Calculated properties

Formula; Symmetry; Case; Method; Remark; Result
aqueous [Ir(NH3)4(H2O)2]³⁺; -; octahedral, singlet; B3LYP-D4/C-PCM with 12 explicit outer waters; -; "mean length of the Ir–ammine bonds 2.083 Å; mean iridium–oxygen distance for inner-sphere water ligands 2.119 Å; count of donated hydrogen bonds to outer-sphere water 11; number of hydrogen bonds accepted from outer-sphere water molecules 0.00"
amorphous In-Ga-Zn-O (In:Ga:Zn = 1:2:1); -; Ga atom (bonded to 4 O at 1.87 to 1.92 Å), defect-free, melt-quenched sample 4; HSE06 on r²SCAN geometries; "such values missed their lab check; a learned potential made the glass"; ⁷¹Ga quadrupole coupling C_Q (eQV_zz/h) -12.5 MHz
isolated Co adatom on Cu(100) with 25% Mn in the top layer; -; -; GGA-PBEsol; "the same calculation in r2SCAN+rVV10 missed its lab check on metal adatoms; the added element's arrangement is assumed"; adsorption energy referenced to the isolated gas-phase atom (negative if bound) -4.067 eV
cubic Al1 Ru1; Pm-3m, cubic; (100) cleavage, cleaved between atomic layers 1.49 Å apart, one surface Ru-terminated and the other Al-terminated; r²SCAN; r2SCAN probably overstates the clean faces' magnetism; "traction at a rigid opening displacement of 0.15 Å 17.3 GPa; traction at a rigid opening displacement of 0.3 Å 28.6 GPa; traction at a rigid opening displacement of 0.45 Å 35.1 GPa; traction at a rigid opening displacement of 0.6 Å 36.8 GPa; traction at a rigid opening displacement of 0.67 Å 37.0 GPa; traction at a rigid opening displacement of 0.8 Å 36.3 GPa"
W-doped β-Ga2O3 (C2/m, 4.17% of Ga sites substituted, 1.6×10²¹ cm⁻³); -; neutral dopant in a periodic supercell, site coordinated by 6 O, undoped r2SCAN lattice parameters, C_s site symmetry, without SOC; HSE06 on r²SCAN geometries; "not checked against measurements; other states lie between the host-like edges"; calculated doped-supercell band gap (filled to empty bands, sampled k-points) 0.401 eV
the gas-phase reaction SiHMe3 → SiHMe2 + Me; -; -; a collision-limit estimate on ωB97M(2)//PBE0-D3(BJ); not checked against measurements; "common logarithm of an upper bound on the high-pressure-limit rate constant in s⁻¹ at 200 °C -23.9; common logarithm of an upper bound on the high-pressure-limit rate constant in s⁻¹ at 300 °C -16.5; common logarithm of an upper bound on the high-pressure-limit rate constant in s⁻¹ at 400 °C -11.2"
amorphous SiO2 with a surface OH density of 4.1 nm⁻²; -; etch step (*O)3SiF + H2O(g) + H2O(g) → (*O)2SiF(OH) + *OH + H2O(g) (H2O breaking the Si-O back bond, with a second H2O as the proton's relay), fourfold-coordinated Si, initially 1.58 Å from F and 1.60/1.61/1.63 Å from its O neighbors, 1.61 Å bond dissociates, 1.45 nm² simulation cell; r²SCAN+rVV10; "not checked against measurements; one patch of a glass that a learned potential made; one site of one small amorphous model; the reference surface relaxed to a lower form; the surface is metastable, as it has a lower form"; coadsorption energy E_coads of both reactant molecules (negative = bound) -1.27 eV
ZrO2:(Gd,Nb) in the polar Pca2₁ phase, on 12.5% and 12.5% of cation sites respectively; -; no applied stress, one quasirandom Zr24Gd4Nb4O64 supercell, single-domain homogeneous reversal, Pbcm-mediated, O crossing from one side of the cation planes to the other; r²SCAN+rVV10; 4f levels left out; "V‡ per cation site 33.69 Å^3; calculated electronic band gap (at the transition state) 3.47 eV"
Ga-adatom-stabilized clean GaN(0001)-(2×2) surface; -; neutral P atom on N's site, 1.05 nm² supercell; r²SCAN+rVV10; -; "Bader charge of the P atom (in the second atomic layer) -0.97 e; Bader charge of the P atom (in the sixth atomic layer) -1.11 e"
NbF5/Si2H6 thermal ALD of NbSi2 (NbF5 dosed first) on Si-terminated NbSi2(10-12); -; doses: 10 Pa for 2 s then 100 Pa for 10 s, with 5 s purges; a mean-field microkinetic model on optB88-vdW//rev-vdW-DF2 (worse than guessing on published processes); "this model missed its lab check; saturation is unsure, as dense layers rebuild the surface; self-limited growth; the amount may depend on the film's assumed reach"; "net Nb GPC at 200 °C 12 atoms/nm²; net Si GPC at 200 °C 24 atoms/nm²; net Nb GPC at 300 °C 13 atoms/nm²; net Si GPC at 300 °C 26 atoms/nm²; net Nb GPC at 400 °C 12 atoms/nm²; net Si GPC at 400 °C 24 atoms/nm²"
Si(100)-(2×1), with one H on each dimer atom; -; bis(2,4-dimethylpentadienyl)ruthenium adsorbed, 1.18 nm² cell; r²SCAN+rVV10; "not checked against measurements; crowded by its periodic images"; molecular E_ads, negative for exothermic adsorption -0.58 eV
gaseous Li(OAc); -; name: (acetato)lithium; PBE0-D3(BJ)//ωB97X-D3(BJ); not checked against measurements; "vertical ionisation energy (VIE) 9.86 eV; IP_ad 8.94 eV"
a Si dangling bond (backed by two O and one Si) near the interface of SiO2 on Si(110); -; 1.4 Å into the amorphous SiO2 from interface 1, total charge 0, reaction: Si• + NH3 → Si-NH2 + H; HISS + transition-state theory with a kT/h prefactor; "one path at one site in one model; the released atom ends up bonded, not free; an end point may not be fully relaxed; more than one step, with one saddle converged; not checked against measurements"; "log10 k_f (k_f in s⁻¹, ZPE-corrected) at 125 °C 10.8; log10 k_f (k_f in s⁻¹, ZPE-corrected) at 400 °C 11.9"
C(0001) (graphite); -; one impact of a neutral 14 eV Ar atom, approach at 45° from perpendicular, extrapolated incoming path passing two first-layer C atoms at 1.90 and 1.47 Å, target temperature 0 K, depth increasing inward from the highest host atom; r²SCAN molecular dynamics; one trajectory, not a mean; "potential energy gained by the system at time 46.1 fs 4.78 eV; potential energy gained by the system at time 58.3 fs 4.45 eV; potential energy gained by the system at time 70.2 fs 4.74 eV; potential energy gained by the system at time 82 fs 3.88 eV; potential energy gained by the system at time 93.7 fs 3.86 eV; potential energy gained by the system at time 105.5 fs 4.49 eV"
hydrogenated a-SiCN containing 39 atom % H (Si36N22C28H54 supercell); -; reaction Si-C + HF → Si-F + H-C of one molecule with one Si-C bond, for one 1.87 Å bond chosen for a low-energy transition state, attacked Si bonded to 4 C, leaving C bonded to 1 H and 3 Si at 85°, 104° and 123° to that bond; r²SCAN+rVV10; "not checked against measurements; the glass is a bond-switching model"; pre-reactive complex energy relative to the separated reactants (free molecule and empty glass) -0.61 eV
the reaction hfac* → CF3CCHC(CF3)O* + O* on Al-terminated θ-CuAl2(001); -; hfac: hexafluoroacetylacetonate; harmonic transition-state theory on RPBE//rev-vdW-DF2; the surface itself rearranges; "200 °C forward rate constant, log10(k/s⁻¹) 11.0; 300 °C forward rate constant, log10(k/s⁻¹) 11.4; 400 °C forward rate constant, log10(k/s⁻¹) 11.7; log10 of the reverse rate constant in s⁻¹ at 300 °C, per site at unit coverages -1.2"